Computed values

## H5NBr2 (space group Imm2, no. 44)
DD-r2SCANH results
computed band gap: 7.50 eV

## VWPt2 (space group C2/m)
HISS results
volume: 14.4 Å³/atom

## CdGa4Sb4Se (space group R3m)
HSE06 results
computed band gap: 0.71 eV

## AlIn3N3Sb (space group R3m, no. 160)
MACE-MPA-0 (machine-learned potential) results
remark: doubtful: the cell is unstable against strain in DFT
bulk modulus: 54 GPa